Computed values

reaction Ir(EtCp)(cod)* → Ir(cyclo[CCH2CH2CHCHCH2CH2CH])(EtCp)* + H* on Ir(111) precovered with 5.6 NH per nm², 1.61 nm² cell, cod: 1,5-cyclooctadiene by rev-vdW-DF2 (remark: the layer has a lower arrangement that the search missed; the layer rearranges into a higher form than its reference, and a lower one may exist; the search may have missed a lower arrangement of the layer) → breaking C-H bond distance at the TS 1.71 Å, transition-state imaginary-mode wavenumber with immobile slab atoms, sign dropped 708 cm-1, total net Bader charge of the adsorbed species in the TS geometry -0.04 e, ZPE correction to E_a,fwd -0.21 eV
the gas-phase dissociative electron attachment e⁻ + MoCl3I → MoCl3 + I⁻ by PBE0-D3(BJ)//ωB97X-D3(BJ) (remark: not checked against measurements) → thermochemical onset at 0 K -0.77 eV
non-crystalline MgSiO3, reaction Si-O + NH3 → Si-NH2 + H-O of one molecule with one Si-O bond, at one 1.62 Å bond picked as typical, with the attacked Si bonded to 4 O, and the leaving O to 1 Si and 3 Mg at angles of 80°, 128° and 139° to the bond by rev-vdW-DF2 on r2SCAN+rVV10 geometries (remark: not checked against measurements; a learned potential made the glass; other bonds change too; the search is unsure in glasses with a metal; counted from a lower form of the glass) → initial-state energy (molecule next to the bond) referenced to the free gas and the bare glass 1.13 eV
amorphous InGaZnO4 of low density (4.75 g/cm³), O atom (bonded to 2 In and 1 Ga; 3.20 Å from the defect) at an O vacancy (charge 0; the missing O was bonded to 3 In; nearest metals In at 1.8 Å, In at 1.9 Å, In at 2.3 Å, Ga at 3.2 Å and Zn at 3.6 Å) by r2SCAN (remark: not checked against measurements; a learned potential made the glass; with the core hole its sign may differ) → initial-state ΔBE(O 1s) vs. the O mean in the defect-free film -0.44 eV, initial-state O 1s core-level binding energy shift relative to the same atom in the defect-free structure 0.11 eV
Mo(C6H6)2/Mo(111) by rev-vdW-DF2 → shortest C–Mo bond length between adsorbate and surface 2.31 Å, shortest H–Mo bond length between adsorbate and surface 2.07 Å, r_max(Mo–C), adsorbate-internal bonds 2.36 Å, maximum C–C bond distance in the adsorbate 1.50 Å, C–H bond length in the adsorbate 1.14 Å
pristine Rh(111), ordered monolayer of the phosphonic acid C12H27O3P (R-PO(OH)2 → RPO3H* + ½ H2, R = dodecyl), 3.22 molecules per nm², 1 per cell by r2SCAN+rVV10 on rev-vdW-DF2 geometries (remark: not checked against measurements) → grafting energy per molecule from the vapour onto the ungrafted surface (favourable when negative) -2.64 eV, surface work function prior to functionalisation 5.26 eV
freestanding (011)-oriented ZrO2 thin film 12 cation layers thick, cut from the ferroelectric orthorhombic Pca2_1 phase, polar axis c, 1×2 cell, with 1 × (O²⁻ added on the positive face and O²⁻ taken off on the negative face) per 76 Å² cell by r2SCAN+rVV10 (remark: not checked against measurements) → mean d(M–O_2c) at the P⁺ surface 2.02 Å, average Bader charge of 2-fold coordinated O on the positive polar surface -1.29 e, mean d(M–O_3c) at the P⁺ surface 2.15 Å, average Bader charge of 3-fold coordinated O on the positive polar surface -1.31 e
monoclinic HfO2 (P21/c), Se on O's site, on the O site with 3 Hf neighbours at a mean 2.08 Å, net spin 1 μB at charge +1 and 0 μB at charge 0 by HSE06 (remark: it has rearranged away from the named sites; one charge is never the lowest (negative U); such values missed their lab check) → E_rel (q = +1, from the q = 0 geometry) 1.01 eV, HR factor, q = +1, starting at the q = 0 geometry 32, effective phonon energy ħΩ in charge state +1, along the +1/0 configuration coordinate 25 meV, E_rel (q = 0, from the q = +1 geometry) 1.25 eV, HR factor, q = 0, starting at the q = +1 geometry 38, effective phonon energy ħΩ in charge state 0, along the +1/0 configuration coordinate 28 meV
gaseous Hf(C7H15N2O)4 (C7H15N2O has SMILES CCN(C)C([O-])=NC(C)C), from the crystal with space group P21/c, 4 formula units per primitive cell by rev-vdW-DF2 → μ 0.76 D, Hf-O bond length (avg.) 2.199 Å, Hf-N bond length (avg.) 2.275 Å
wz-GaN with a cation-site B concentration of 16.7%, (0001) film at +1% biaxial strain, one quasi-random Ga40B8N48 cell by r2SCAN (remark: not checked against measurements; linear only in small fields; linear only in small strains; functionals disagree widely) → electromechanical coupling factor kt² 0.0 %
gaseous Co(CO)2(OH2), name: aquadicarbonylcobalt by ωB97M-V//ωB97X-D3(BJ) (remark: not checked against measurements) → IE_ad 5.77 eV
the reaction CH2C(C)CH2* → CH2CC* + CH2* on Ru(10-11) by r2SCAN+rVV10//rev-vdW-DF2 (remark: not checked against measurements) → ΔE_r (each adsorbed species calculated separately) -0.15 eV